Computed values

Crystal & Space group & Method & G_VRH [GPa] & VRH-averaged elastic modulus E [GPa] & Poisson's ratio νH in the Hill approximation & vL (polycrystal) [km s⁻¹] & S-wave velocity of the polycrystalline material [km s⁻¹] & ΘD (elastic) [K] \\
\hline
Pb7Se6Te & C2/m & PET-OMAD-S (machine-learned potential) & 21.18 & 55.14 & 0.302 & 2.991 & 1.593 & 172.2 \\